Computed values

According to DFT-HSE06, C on O's site with added H near the interface of amorphous HfO2 on amorphous InGaZnO4 (6.1 Å into the amorphous InGaZnO4 from interface 1) (remark: one site in one model; includes a wider rearrangement of the stack; an unsure charge correction; the passivant doesn't stay bonded at the defect; its depth differs with its charge; not checked against measurements) has a hydrogen binding energy (positive when bound, relative to the free atom) for E_F at the top of the valence band of amorphous InGaZnO₄ of 5.32 eV, a detachment energy of hydrogen as a free atom when the Fermi level lies at midgap of amorphous InGaZnO₄ of 4.01 eV and a H binding energy with E_F at the conduction band edge of a-InGaZnO₄ (free-atom reference, positive = bound) of 2.70 eV. At the DFT-r2SCAN level, a Si vacancy with added H near the interface of Si3N4 on Si(001) (3.8 Å into the Si from interface 1) (remark: one site in one model; the defect moves or rebonds away from this site; includes a wider rearrangement of the stack; the carrier is trapped on other atoms nearby; the passivant doesn't stay bonded at the defect; not checked against measurements) shows an energy required to remove H as a free atom with E_F at the top of the Si valence band of 2.99 eV.